Simulation summary

DD-r2SCAN predicts that a vacant yttrium site in bixbyite Y2O3 (at the Y site with 6 O neighbors (average distance 2.28 Å), spin moment 1 μB in the -2 charge state and 0 μB in the -3 charge state) (remark: one charge is never the lowest (negative U)) has an offset ΔQ of the potential energy curve minima for charge states -2 and -3 of 2.74 amu^½ Å and a maximum ionic displacement between the -2 and -3 charge states of 0.16 Å.

PBEsol + Kubo-Greenwood gives randomly placed I atoms on W sites in W (space group Im-3m) (3.0 per 100 lattice sites, atoms at rest, averaged over directions) (remark: spin-orbit coupling, which is left out, would probably raise it) a ρ_res of 31.9 μΩ cm and a concentration-normalised residual resistivity of the defects of 11 μΩ cm per % of sites.

HSE06 hybrid DFT gives Al on Hf's site next to Ga on Hf's site in HfZrO4 (space group Pc) (polar orthorhombic phase, Hf and Zr in alternate (001) planes, charge -1, spin 1/2, about C1 symmetry, nucleus: Hf with 7 O at 2.05 to 2.30 Å, 3.59 Å from the atom with the most spin) (remark: this charge is never the stable one; the isotropic part lacks core polarization) a ¹⁷⁷Hf HFC principal value Aii (lowest in magnitude) of -6.33 MHz, a ¹⁷⁷Hf A-tensor eigenvalue of intermediate magnitude of -7.81 MHz and a ¹⁷⁷Hf HFC principal value Aii (greatest in magnitude) of -7.84 MHz.

r2SCAN+rVV10 gives the etch step (*Si)(*SiF)SiF2 + F(g) → (*SiF)SiF3 + *Si• (F• breaking the Si-Si back bond; once the site has reacted with 1 F2) on F-terminated Si(110) (one F per surface Si atom) (in-plane cell area of 1.25 nm²) (remark: this method missed its lab check on barriers; for an etchant aimed at that atom, though a free one may go elsewhere; no saddle was found; semilocal DFT tends to lower or remove radicals' barriers) an activation energy Ea referenced to the path's starting point of 0.00 eV.

RPBE on r2SCAN+rVV10 geometries predicts that a polar Pca2_1 Hf0.5Zr0.5O2(001) slab between the (110) faces of two tungsten electrodes shorted together (8 cation planes thick, ordered alloy, bcc W strained to fit the film, abrupt single-domain model, polarization counted from cubic fluorite, with 1/2 O added and 1/2 H added for each outermost cation at its top interface, polarized toward the top interface) (remark: not checked against measurements) has an out-of-plane internal field E_int in the film (positive if parallel to the polarization) of 1.0 MV/cm.

RPBE//rev-vdW-DF2 predicts that the reaction Si2H6* → SiH3SiH2* + H* on Si-terminated C54-TiSi2(111) precovered with 3.9 (Cp) per nm² (1.82 nm² cell) (remark: the layer has a lower arrangement that the search missed; the saddle has no imaginary mode on a rigid slab; getting through the layer probably has a higher barrier; the reactant is unbound in this method, so this means little) has an activation energy from the adsorbed reactant of 1.32 eV.

HSE06 hybrid DFT predicts that Au on Si's site in 4H-SiC (space group P63mc) (4H polytype, charge +1, spin 1, on the hexagonal site of Si, about Cs symmetry, nucleus: Au with 4 C at 2.09 to 2.14 Å, part of the defect, 2.14 Å from the atom with the most spin) (remark: transition-metal guests' couplings missed their lab check; the ground state is unsure; the orbital term is left out, and may be large) has an A(¹⁹⁷Au) principal value (smallest in magnitude) of -64.0 MHz, an intermediate-magnitude principal value of the ¹⁹⁷Au hyperfine tensor of -72.5 MHz, a largest-magnitude principal value of the ¹⁹⁷Au hyperfine tensor of -99.3 MHz and a core-polarisation part of the ¹⁹⁷Au Fermi-contact coupling of -15.2 MHz.

a collision-limit estimate on ωB97M(2)//PBE0-D3(BJ) gives the gas-phase reaction Y(OMe)3 → Y(OMe)2 + OMe (remark: not checked against measurements) an upper limit of log10 k∞ (k∞ in s⁻¹) at 200 °C of -31.6, an upper limit of log10 k∞ (k∞ in s⁻¹) at 300 °C of -22.8 and an upper limit of log10 k∞ (k∞ in s⁻¹) at 400 °C of -16.7.

r2SCAN+rVV10 predicts that the band of the antisymmetric C-H stretch of CH3 bonded to C (4 modes per cell) at the reacting site after the step O-H* + SiMe3(NEt2) → O-SiMe2(NEt2)* + CH4 on (101)-oriented alpha-cristobalite SiO2 with 4.9 Q3 Si-OH surface sites per nm² (simulation cell of 1.6 nm²) (remark: such values missed their lab check in r2SCAN+rVV10; the product may have lower forms) has an intensity-weighted average harmonic wavenumber of 3101 cm^-1, an anharmonic frequency (Morse estimate) of 2973 cm^-1 and a harmonic wavenumber with deuterium substituted for hydrogen of 2296 cm^-1.

r2SCAN+rVV10 predicts that the reaction Si-O + NH3 → Si-NH2 + H-O of one molecule with one Si-O bond in HfSiO4 glass (at one typical 1.62 Å bond of the attacked SiO4 unit, leaving O shared by 2 Si with a bond angle of 138°, transition-state values) (remark: a learned potential made the glass; other bonds change too) has an imaginary-mode wavenumber with the rest of the host held rigid of 415 cm^-1, a r(Si_attacked–O_leaving) of 2.00 Å, a distance of the molecule's nitrogen atom from the attacked silicon atom of 1.85 Å, an internuclear distance r from the transferred H to the N of the attacking molecule of 1.43 Å and a distance of the transferred hydrogen atom from the leaving oxygen atom of 1.09 Å.

r2SCAN+rVV10 gives Mg4 cluster adsorbed on clean InP(110) (best structure from the search, no reaction with the substrate) (remark: this method missed its lab check; may include a change of the surface itself; the intact adatom is only metastable; a much lower form may have been missed; rests on an intact structure that is metastable against reacting with the surface; the flat form isn't level) an E_detach (one atom to an isolated adatom) of -0.73 eV.

PBEsol ΔSCF on r2SCAN geometries gives the complex formed by scandium replacing aluminum and interstitial hydrogen in AlN (charge +1, atom: Al with 4 N at 1.85 to 1.96 Å, 2.0 Å from the defect) (remark: such values missed their lab check, which had only other elements) an Al 2p core-electron binding energy shift (ΔCEBE) relative to the pristine lattice of 0.83 eV.

ωB97M-V/C-PCM//B3LYP-D4 gives the aqueous cleavage of the Si-Ge bond of Si(GeH3)(OH)2-GeH3 (a cluster model of SiGe) by OH⁻ (6 further explicit waters, etchant at 1 mol/L, associative path) (remark: this method missed its lab check) a G(product complex) − G(separated reactants) at 25 °C of -108.4 kJ/mol.

HSE06 on r2SCAN geometries predicts that an O atom (of a hydroxyl; neighbours Ga at 2.00 Å (which has 5 O), In at 2.13 Å (5 O), In at 2.47 Å (5 O); H at 1.000 Å; 1.0 Å from the defect) at interstitial H (charge +1; as a hydroxyl; nearest metals Zn at 2.5 Å, Ga at 2.5 Å, Zn at 2.5 Å, In at 2.7 Å and In at 2.7 Å) in amorphous 2:1:2 indium-gallium-zinc oxide (remark: such values missed their lab check; a learned potential made the glass; includes a lasting rearrangement of the glass; the sign means little, as η is near 1) has a C_Q(¹⁷O) of -4.84 MHz and an EFG asymmetry parameter η of 0.98.

transition-state theory on PBEsol with r2SCAN+rVV10's prefactor predicts that an isolated Sn adatom at the B-type step (triangular microfacet) on Zn(0001) (remark: the same calculation in r2SCAN+rVV10 missed its lab check on barriers) has an edge-diffusion jump rate per path along the base of the step at 25 °C of 1.7e+09 s⁻¹, an edge-diffusion jump rate per path along the base of the step at 100 °C of 6.5e+09 s⁻¹ and an edge-diffusion jump rate per path along the base of the step at 250 °C of 3e+10 s⁻¹.

HSE06 hybrid DFT predicts that the complex formed by aluminum replacing zirconium and nitrogen replacing oxygen in m-ZrO2 (charge +1, spin 1/2, on the O site with 3 Zr at a mean 2.09 Å, about C1 symmetry, nucleus: Zr with 6 O at 2.03 to 2.30 Å and 1 N at 2.24 Å, 2.24 Å from the atom with the most spin) (remark: this charge is never the stable one; the isotropic part is numerically unsure by about 3 MHz; the isotropic part lacks core polarization) has an isotropic ⁹¹Zr HFCC of 7.87 MHz.